| compound | symmetry | system | functional | result |
|---|---|---|---|---|
| AgSbO3 | C2/m, No. 12 | neutral hydrogen interstitial, 30-atom cell | DFT (LDA) | calculated occupied-unoccupied gap 0.000 eV |
| CsGaSe2 | C2 | P substituting for Se (6-fold site), 1 in 16 | DD-r²SCANH | calculated occupied-unoccupied gap 2.757 eV; net spin magnetisation per cell 1 μ_B; maximum spin magnetic moment on a single atom 0.358 μ_B |
| GaAl3P3Sb | P3m1, No. 156 | neutral aluminum vacancy defect (next to 4 P), 32-atom cell | M05 | calculated occupied-unoccupied gap 0.000 eV |
| AgGaTe2 | I-42d, No. 122 | aluminum at the silver position, 1 in 8 | DFT-PBEsol | calculated occupied-unoccupied gap 0.000 eV |
| RbSbO2 | C2/c | neutral Sb vacancy, 32-atom cell | r²SCAN+D4 | calculated occupied-unoccupied gap 0.932 eV |
| H8CdCuO4Cl4 | P-1 | S substituting for O (2-fold site), 1 in 8 | DD-RSH-CAM | calculated occupied-unoccupied gap 6.067 eV; net spin magnetisation per cell 2 μ_B; maximum spin magnetic moment on a single atom 0.864 μ_B |
| CdAt3 | C2 | neutral At vacancy (site 1 of 4), 32-atom cell | DD-r²SCANH | calculated occupied-unoccupied gap 1.595 eV; net spin magnetisation per cell 1 μ_B; maximum spin magnetic moment on a single atom 0.105 μ_B |
| Fr2SiCl6 | Fm-3m, No. 225 | selenium at the chlorine position, 1 in 24 | r²SCAN0 | calculated occupied-unoccupied gap 2.610 eV; net spin magnetisation per cell 1 μ_B; maximum spin magnetic moment on a single atom 0.542 μ_B |
| Sn4GeS4Se6 | P3m1, No. 156 | bismuth at the tin position (site 2 of 4), 1 in 12 | HSE06+D3(BJ) | calculated occupied-unoccupied gap 0.000 eV |
| YVN2 | P6_3/mmc, No. 194 | neutral yttrium vacancy defect, 32-atom cell | mBJ | calculated occupied-unoccupied gap 0.000 eV |
| Ti3InN | R-3m, No. 166 | bismuth at the titanium position, 1 in 21 | DFT-HSE06 | calculated occupied-unoccupied gap 0.000 eV |
| Ga3AlPAs3 | Pc | - | DFT (LDA) | calculated occupied-unoccupied gap 0.095 eV |
| In4NPAs2 | Pmm2 | - | MS-PBEl | calculated occupied-unoccupied gap 0.000 eV |
| BaCuN | P42/mmc | La substituting for Ba, 1 in 8 | SOGGA | calculated occupied-unoccupied gap 0.000 eV |
| In3PAsSb | Pmm2, No. 25 | - | DFT-r2SCAN | calculated occupied-unoccupied gap 0.052 eV |
| TaP | I4_1md, No. 109 | neutral aluminum interstitial, 36-atom cell | OFR2 | calculated occupied-unoccupied gap 0.000 eV |